## amorphous SiO2 with 4.1 Si-CH3 per nm², C atom (in a molecule with no bond to the surface; bonded to 3 H and C) of intact adsorbed BuPO3H2, coverage 0.69 per nm²
r²SCAN ΔSCF on r²SCAN+rVV10 geometries results
remark: not checked against measurements; one small patch, and a learned potential made the glass
core-level C 1s binding-energy shift (relative to C bonded to 3 H and C in gaseous BuPO3H2): -1.02 eV
initial-state part of the C 1s shift (relative to C bonded to 3 H and C in gaseous BuPO3H2): -0.36 eV
final-state (screening) part of the C 1s shift (relative to C bonded to 3 H and C in gaseous BuPO3H2): -0.66 eV